First-principles data

KAs3O6 in Pa-3, without spin polarization / r²SCAN / formation energy -1.3 eV/atom
Fe3Te4 in R-3 / r²SCAN / formation energy 0.0 eV/atom
LiZnGaAs2 in P-4m2 / r²SCAN / formation energy -0.5 eV/atom
Pd6Zn2Si in P-62m / r²SCAN / formation energy -0.5 eV/atom
MoN in Pm-3m / r²SCAN / formation energy -0.4 eV/atom; vs observed: MoN (phase not stated): formation enthalpy = -70 kJ/mol, or -0.363 eV/atom
Ca15Mg6Sb4As2S12 in C2/m / r²SCAN+rVV10 / formation energy -1.8 eV/atom
Ta3FeCo8 in C2/m / r²SCAN / formation energy -0.1 eV/atom
Cs6K3Al3H4F14 in Immm / r²SCAN / formation energy -2.8 eV/atom
sodium bismuth disulfide in Fd-3m / r²SCAN+rVV10 / formation energy -0.9 eV/atom
sodium lanthanum titanate in Pmn21 / r²SCAN / formation energy -3.3 eV/atom
Sr5NiPd2Zn2 in Cmcm / r²SCAN / formation energy -0.3 eV/atom
TiInB in Cm / r²SCAN / formation energy -0.6 eV/atom
Cu4ScO5 in I4/m / r²SCAN+rVV10 / formation energy -1.4 eV/atom
TiRe in Pm-3m / GGA-PBEsol / formation energy -0.4 eV/atom
LiIn5Se4S4 in F-43m / r²SCAN+rVV10 / formation energy -0.8 eV/atom
Na2CaRu4P4 in I4/mmm / r²SCAN / formation energy -0.8 eV/atom